Crystal & Space group & Method & Result & experimental value \\
\hline
CuRhO(PO$_{4}$) & C2/c & r2SCANh & calculated VBM–CBM gap 2.4 eV & - \\
EuMg$_{2}$Pd & Cmcm & DFT-PBE & largest atom-resolved magnetic moment 6.76 μ_B; net magnetization 0.87 T; absolute spin polarisation at the Fermi level 23 %; energy change from FM to the most stable non-FM ordering -3 meV per magnetic atom & - \\
indium(III) selenide & P$\bar{3}$m1 & hybrid DFT (HSE06) & calculated VBM–CBM gap 0.6 eV & In2Se3 (α): band gap 1.35 eV \\
K$_{2}$AuBr$_{4}$ & P4/mmm & DFT (r2SCAN) & density 4.08 g cm⁻³; energy relative to competing phases 30 meV atom⁻¹; cohesive energy (E$_{coh}$) 2.72 eV/atom & - \\